Computed values

| crystal | method | energy per atom referenced to the Ia3̄ structure [meV per atom] |
|---|---|---|
| Gd2S3-type Y₂O₃ | SevenNet-0 (machine-learned potential) | 125.1 |